Calculated properties

When the reaction CH3C* → CH3* + C* on Rh(100) is calculated with harmonic transition-state theory on rev-vdW-DF2 (remark: this method missed its lab check on barriers), the log10 k_f(200 °C) in s⁻¹ is 1.2, the log10 k_f(300 °C) in s⁻¹ is 3.3, the log10 k_f(400 °C) in s⁻¹ is 4.7 and the lg(k_rev/s⁻¹) at 300 °C, site-normalised, unit coverages is 4.0.

We ran harmonic transition-state theory on optB88-vdW//rev-vdW-DF2 on the reaction Ir(MeCp)(chd)* → Ir(cyclo[C(CH2)CHCHCHCH])(chd)* + H* on Ir(211) precovered with 7.7 NH per nm² (1.82 nm² cell, chd: 1,3-cyclohexadiene) (remark: the same calculation in rev-vdW-DF2 missed its lab check on clean surfaces' barriers; an adsorbate's ring lies on the surface, and has nearly left its metal; may be too fast, as any rise to the separated fragments isn't counted) and found that its log10 k_f(200 °C) in s⁻¹ is 2.6, its log10 k_f(300 °C) in s⁻¹ is 4.4 and its log10 k_f(400 °C) in s⁻¹ is 5.6.

We ran harmonic transition-state theory on rev-vdW-DF2 on O elimination from cyclo[CH(O)CH2CH2CHCHCH2CH2CH]* on Pt(111) to give cod* + O* (cod: 1,5-cyclooctadiene) (remark: this method missed its lab check on barriers) and found that its log10 k_f(200 °C) in s⁻¹ is 2.5, its log10 k_f(300 °C) in s⁻¹ is 4.4, its log10 k_f(400 °C) in s⁻¹ is 5.8 and its lg(k_rev/s⁻¹) at 300 °C, site-normalised, unit coverages is 2.0.

We ran harmonic transition-state theory on rev-vdW-DF2 on the bond-breaking step (CH3)3CNH2* → (CH3)3CNH* + H* on chlorine-precovered molybdenum (110), 8.0 Cl nm⁻² (1.12 nm² cell) (remark: this method missed its lab check on clean surfaces' barriers; the layer rearranges into a higher form than its reference, and a lower one may exist; may be too fast, as any rise to the separated fragments isn't counted) and found that its log10 k_f(200 °C) in s⁻¹ is 2.0, its log10 k_f(300 °C) in s⁻¹ is 3.8, its log10 k_f(400 °C) in s⁻¹ is 5.1 and its log10(s_r) at 300 °C, with s_r the reactive sticking coefficient without blocking by the layer is -11.2.

When the dissociation of adsorbed SiBr3CH3 into adsorbed SiBr2CH3 and Br on Mo/Si-terminated tetragonal MoSi2(110) is calculated with harmonic transition-state theory on rev-vdW-DF2 (remark: this method missed its lab check on barriers; further bonds break past the saddle), the log10 k_f(200 °C) in s⁻¹ is 9.0, the log10 k_f(300 °C) in s⁻¹ is 9.7, the log10 k_f(400 °C) in s⁻¹ is 10.1, the lg(k_rev/s⁻¹) at 300 °C, site-normalised, unit coverages is 4.8 and the log₁₀ of the surface reaction probability per collision from the gas phase at 300 °C is 0.0.

When dissociation of adsorbed W(CH3)6 into adsorbed W(CH3)5 and CH3 on the Si-terminated (112) surface of tetragonal WSi2 carrying 4.8 I atoms per nm² (1.24 nm² cell) is calculated with harmonic transition-state theory on r2SCAN+rVV10//rev-vdW-DF2 (remark: the same calculation in rev-vdW-DF2 missed its lab check on clean surfaces' barriers; the barrier may be too high, as the path starts above the reactants' lowest state; the surface itself rearranges; the layer rearranges into a higher form than its reference, and a lower one may exist; the path may rise further; only an estimate, as no saddle converged; may be too fast, as any rise to the separated fragments isn't counted), the log10 k_f(200 °C) in s⁻¹ is 4.1, the log10 k_f(300 °C) in s⁻¹ is 5.5, the log10 k_f(400 °C) in s⁻¹ is 6.5 and the log10(s_r) at 300 °C, with s_r the reactive sticking coefficient without blocking by the layer is -7.5.

We ran harmonic transition-state theory on r2SCAN+rVV10//rev-vdW-DF2 on the reaction Al(CH3CH(CH2)CH3)2(dmap)* → Al(CH3CH(CH2)CH3)2* + dmap* on Al-terminated NiAl(100) (dmap: 1-dimethylamino-2-propoxide) (remark: the same calculation in rev-vdW-DF2 missed its lab check on barriers) and found that its log10 k_f(200 °C) in s⁻¹ is 5.4, its log10 k_f(300 °C) in s⁻¹ is 6.9, its log10 k_f(400 °C) in s⁻¹ is 8.0, its lg(k_rev/s⁻¹) at 300 °C, site-normalised, unit coverages is 4.9 and its log₁₀ of the surface reaction probability per collision from the gas phase at 300 °C is 0.0.

We ran harmonic transition-state theory on r2SCAN+rVV10//rev-vdW-DF2 on NH3* dissociating to NH2* + H* on Ru(0001) at 1.9 Me-amd/nm² (1.59 nm² cell, Me-amd: N,N'-dimethylacetamidinate) (remark: the same calculation in rev-vdW-DF2 missed its lab check on clean surfaces' barriers) and found that its log10 k_f(200 °C) in s⁻¹ is -0.1, its log10 k_f(300 °C) in s⁻¹ is 2.0, its log10 k_f(400 °C) in s⁻¹ is 3.5 and its lg(k_rev/s⁻¹) at 300 °C, site-normalised, unit coverages is 1.0.

We ran harmonic transition-state theory on optB88-vdW//rev-vdW-DF2 on the reaction SiCl2N(C(CH3)(NCH(CH3)2))(CH(CH3)2)* → iPr-amd* + SiCl2* on Ni/Si-terminated NiSi(010) (axes b < a < c) (iPr-amd: N,N'-diisopropylacetamidinate) (remark: the same calculation in rev-vdW-DF2 missed its lab check on barriers; the surface itself rearranges) and found that its log10 k_f(200 °C) in s⁻¹ is 5.7, its log10 k_f(300 °C) in s⁻¹ is 7.1, its log10 k_f(400 °C) in s⁻¹ is 8.0 and its lg(k_rev/s⁻¹) at 300 °C, site-normalised, unit coverages is -0.4.

We ran harmonic transition-state theory on optB88-vdW//rev-vdW-DF2 on the reaction HfH(cyclo[CCHCHCHCH])CpCl* → HfHCpCl* + cyclo[CCHCHCHCH]* on Hf/N-terminated HfN(100) (remark: the same calculation in rev-vdW-DF2 missed its lab check on barriers) and found that its log10 k_f(200 °C) in s⁻¹ is -3.5, its log10 k_f(300 °C) in s⁻¹ is -0.6, its log10 k_f(400 °C) in s⁻¹ is 1.4 and its lg(k_rev/s⁻¹) at 300 °C, site-normalised, unit coverages is 4.1.

When fluorine loss from adsorbed SiCl2F (SiCl2F* → SiCl2* + F*) on the Si/Ti-terminated C54-TiSi2(131) slab with bulk axes a < b < c is calculated with harmonic transition-state theory on optB88-vdW//rev-vdW-DF2 (remark: the same calculation in rev-vdW-DF2 missed its lab check on barriers; no saddle, as the path falls straight to the products; further bonds break past the saddle), the log10 k_f(200 °C) in s⁻¹ is 10.7, the log10 k_f(300 °C) in s⁻¹ is 11.0, the log10 k_f(400 °C) in s⁻¹ is 11.3 and the lg(k_rev/s⁻¹) at 300 °C, site-normalised, unit coverages is 4.0.

We ran harmonic transition-state theory on optB88-vdW//rev-vdW-DF2 on the reaction Al(iPr-amd)(C2H5)2* → Al(iPr-amd)(C2H5)* + C2H5* on Al-terminated Ni2Al3(10-11) (iPr-amd: N,N'-diisopropylacetamidinate) (remark: the same calculation in rev-vdW-DF2 missed its lab check on barriers) and found that its log10 k_f(200 °C) in s⁻¹ is 2.5, its log10 k_f(300 °C) in s⁻¹ is 4.4, its log10 k_f(400 °C) in s⁻¹ is 5.7, its lg(k_rev/s⁻¹) at 300 °C, site-normalised, unit coverages is -5.0 and its log₁₀ of the surface reaction probability per collision from the gas phase at 300 °C is -1.6.

When the reaction Ru(acac)3* → Ru(CH3C(O)CHC(CH2)O)(acac)2* + H* on Al/Ru-terminated RuAl(110) (acac: acetylacetonate) is calculated with harmonic transition-state theory on optB88-vdW//rev-vdW-DF2 (remark: the same calculation in rev-vdW-DF2 missed its lab check on barriers; the barrier may be far too high, as the path may not begin at the reactant's lowest pose), the log10 k_f(200 °C) in s⁻¹ is 8.8, the log10 k_f(300 °C) in s⁻¹ is 9.4, the log10 k_f(400 °C) in s⁻¹ is 9.8, the lg(k_rev/s⁻¹) at 300 °C, site-normalised, unit coverages is 5.4 and the log₁₀ of the surface reaction probability per collision from the gas phase at 300 °C is 0.0.

When the decomposition of adsorbed SiH3F to adsorbed SiH3 and adsorbed F on silicon-terminated HfSi(210) (indexed with b < c < a) is calculated with harmonic transition-state theory on r2SCAN+rVV10//rev-vdW-DF2 (remark: the same calculation in rev-vdW-DF2 missed its lab check on barriers), the log10 k_f(200 °C) in s⁻¹ is 6.6, the log10 k_f(300 °C) in s⁻¹ is 7.7, the log10 k_f(400 °C) in s⁻¹ is 8.5, the lg(k_rev/s⁻¹) at 300 °C, site-normalised, unit coverages is 5.0 and the log₁₀ of the surface reaction probability per collision from the gas phase at 300 °C is 0.0.

We ran harmonic transition-state theory on RPBE//rev-vdW-DF2 on loss of one Br atom from adsorbed MoOBr to the surface, forming MoO* and Br*, on Si-terminated Mo5Si3(110) (remark: the barrier may be too low, as DFT didn't follow the whole path) and found that its log10 k_f(200 °C) in s⁻¹ is 4.2, its log10 k_f(300 °C) in s⁻¹ is 5.7, its log10 k_f(400 °C) in s⁻¹ is 6.9 and its lg(k_rev/s⁻¹) at 300 °C, site-normalised, unit coverages is 3.7.

We ran harmonic transition-state theory on RPBE//rev-vdW-DF2 on the reaction Al(N(CH3)2)2* → Al(N(CH3)2)* + N(CH3)2* on Al-terminated θ-CuAl2(001) precovered with 13.7 O per nm² (1.46 nm² cell) (remark: the surface itself rearranges; the layer rearranges into a lower form than its reference; the layer has a lower arrangement that the search missed; the saddle has no imaginary mode on a rigid slab; counts from the reactant's rearranged layer; may include a further rebuilding of the surface) and found that its log10 k_f(200 °C) in s⁻¹ is 12.1, its log10 k_f(300 °C) in s⁻¹ is 12.3 and its log10 k_f(400 °C) in s⁻¹ is 12.4.

We ran harmonic transition-state theory on optB88-vdW//rev-vdW-DF2 on ZrI* dissociation into Zr* and I* on the Si-terminated ZrSi2 (021) slab, axes labelled so that c < a < b (remark: the same calculation in rev-vdW-DF2 missed its lab check on barriers) and found that its log10 k_f(200 °C) in s⁻¹ is 0.2, its log10 k_f(300 °C) in s⁻¹ is 2.3, its log10 k_f(400 °C) in s⁻¹ is 3.8 and its lg(k_rev/s⁻¹) at 300 °C, site-normalised, unit coverages is 7.0.

When the reaction CH3C(C)C(C)CH3* → 2 CH3CC* on Ru/Si-terminated CsCl-type RuSi(110) precovered with 14.4 Si per nm² (0.97 nm² cell) is calculated with harmonic transition-state theory on RPBE//rev-vdW-DF2 (remark: the surface itself rearranges; the layer rearranges into a higher form than its reference, and a lower one may exist; the barrier may be too low, as DFT didn't follow the whole path), the log10 k_f(200 °C) in s⁻¹ is -16.3, the log10 k_f(300 °C) in s⁻¹ is -10.5 and the log10 k_f(400 °C) in s⁻¹ is -6.4.

We ran harmonic transition-state theory on r2SCAN+rVV10//rev-vdW-DF2 on the Mo3Si(110) surface reaction MoBr3* → MoBr2* + Br* (Si-terminated slab, 17.7 at./nm² of preadsorbed Si) (1.35 nm² cell) (remark: the same calculation in rev-vdW-DF2 missed its lab check on clean surfaces' barriers; the surface itself rearranges; an adsorbed state may be short-lived; the search may have missed a lower arrangement of the layer) and found that its log10 k_f(200 °C) in s⁻¹ is 11.2, its log10 k_f(300 °C) in s⁻¹ is 11.4 and its log10 k_f(400 °C) in s⁻¹ is 11.5.